First-principles data

We ran dielectric-dependent r2SCAN hybrid on r2SCAN geometries on Ga_Si at the perfect screw dislocation in cubic Si (Fd3̄m, No. 227) (Burgers vector 1/2⟨110⟩, line along ⟨110⟩, core structure: glide set, reconstructed with a double period, one defect per 15.4 Å of line) (remark: the same calculation in r2SCAN missed its lab check) and found that its E_b to the dislocation (q = -1, E_b > 0 attractive) is 0.25 eV.
We ran LAK ΔSCF on r2SCAN geometries on a Ga atom (with a share of the trapped electrons; neighbours O at 1.90, 1.90 and 1.94 Å; nearest metal Ga at 2.65 Å; 1.55 Å from the defect) at an O vacancy (charge 0; the missing O was bonded to 3 Ga; nearest metals Ga at 1.5 Å, Ga at 1.6 Å, Ga at 2.1 Å, Ga at 3.3 Å and Ga at 3.4 Å) in amorphous indium-gallium oxide (1:5 In:Ga) (remark: not checked against measurements; a learned potential made the glass) and found that its gallium 2p core-level binding energy minus its mean value in the film without defects is -0.19 eV.
When SiH₂Cl adsorbed at 0.7 iPr-DAD nm⁻² precoverage on the Si-terminated CoSi₂(111) surface (1.49 nm² cell, iPr-dad: 1,4-diisopropyl-1,4-diazabutadiene) is calculated with optB88-vdW//rev-vdW-DF2 (remark: the same calculation in rev-vdW-DF2 missed its lab check on clean surfaces; the clean surface's cell may differ in width), the change in E_ads with respect to the pristine surface (positive = less strongly bound) is -0.18 eV.
We ran r²SCAN on K interstitial in a-W₄N (atom relaxed after insertion at the largest voids, unweighted mean over sites) (remark: a learned potential made the glass) and found that its Bader partial charge of potassium at rest, not at the saddle point is 0.59 e, its volume assigned to potassium at rest by Bader partitioning of the charge density is 13.1 Å3, its local magnetic moment of K in the relaxed position is 0 μB and its shortest K–X distance (X = any atom), relaxed geometry is 2.44 Å.
When S replacing N (S_{N}) in wurtzite AlN (charge 0, spin 1/2, about Cs symmetry, nucleus: Al with 3 N at 1.88 to 1.89 Å and 1 S at 2.31 Å, with the most spin) is calculated with DD-PBE0 on HSE06 geometries, the ²⁷Al quadrupolar coupling constant is 5.39 MHz and the net spin within the atom's Voronoi cell is 0.278 electrons.
When a defect pair of Te replacing As and Cu replacing Ga (Te_{As}–Cu_{Ga}) in zinc-blende GaAs (F4̄3m, No. 216) (charge state -1) is calculated with r²SCAN (remark: such values missed their lab check; one k-point can split like atoms by about 0.3 eV), the initial-state As 3d core-level binding-energy shift relative to the perfect crystal, averaged over 3 atoms 3.0 Å from the defect center is -0.70 eV.
We ran rev-vdW-DF2 on r2SCAN+rVV10 geometries on a lone P atom on free-standing monolayer h-BN with a hexagonal hole made by removing the six atoms of one ring (landing-site geometry) and found that its net spin magnetic moment μ_s is 1 μB.
We ran ωB97M-V/C-PCM//B3LYP-D4 on the aqueous reaction HF + H16GeSi9 (SMILES [SiH2]1[SiH]2[SiH2][SiH]3[SiH2][SiH]1[SiH2][SiH]([SiH2]2)[GeH2]3) → H17FGeSi9 (SMILES F[SiH]1[SiH2][SiH]2[SiH2][SiH]([GeH3])[SiH2][SiH]([SiH2]1)[SiH2]2) (1 mol dm⁻³ in pure water, undissociated forms, no explicit solvent) (remark: checked against only a few measurements) and found that its free-energy change ΔG from reactants to products at 25 °C is -42.1 kJ/mol.
When Ge on Y's site next to Ge on Y's site in cubic Y2O3 (Ia-3) (charge -1, spin 1/2, on the Y site with 6 O at a mean 2.28 Å and the Y site with 6 O at a mean 2.28 Å, about C1 symmetry, nucleus: O with 3 Y at 2.17 to 2.21 Å, 2.75 Å from the atom with the most spin) is calculated with r2SCAN on HSE06 geometries (remark: this charge is never the stable one; in a test radical the isotropic part was over 25% off the all-electron value), the ¹⁷O A_iso is -17.4 MHz and the uniaxial hyperfine constant b of the oxygen-17 nucleus (A∥ = a + 2b) is -4.87 MHz.
We ran rev-vdW-DF2 on the reaction NiI2* → NiI* + I* on Ni/Si-terminated NiSi(010) (axes b < a < c) (remark: this method missed its lab check) and found that its barrier height from the adsorbed reactant to the transition state is 0.18 eV.
When the aqueous cleavage of the Si-Si bond of Si(OSiH3)(SiH3)2-SiH3 (a cluster model of silicon under its native oxide) by HF2⁻ (3 further explicit waters, etchant at 1 mol/L, associative path) is calculated with ωB97M-V/SMD//B3LYP-D4 (remark: this method missed its lab check; the change with temperature is unreliable), the Gibbs free energy barrier at 80 °C (largest rise from the reactants or any preceding minimum) is 84.2 kJ/mol and the base-10 logarithm of the per-bond Eyring rate in s⁻¹ at 80 °C and an etchant concentration of 1 mol L⁻¹ is 0.4.
When an O vacancy with added 2 F near the interface of SiO2 on Si0.5Ge0.5(001) strained to Si (0.3 Å into the Si0.5Ge0.5 from interface 1) is calculated with HSE06 (remark: one site in one model; not checked against measurements), the binding energy (positive if bound) relative to 2 separate atoms of interstitial F 8.4 Å into the Si0.5Ge0.5 (Fermi level at the VBM of Si0.5Ge0.5) is 3.82 eV, the binding energy (positive if bound) relative to 2 separate atoms of interstitial F 8.4 Å into the Si0.5Ge0.5 (Fermi level at mid-gap of Si0.5Ge0.5) is 4.52 eV and the binding energy (positive if bound) relative to 2 separate atoms of interstitial F 8.4 Å into the Si0.5Ge0.5 (Fermi level at the CBM of Si0.5Ge0.5) is 3.78 eV.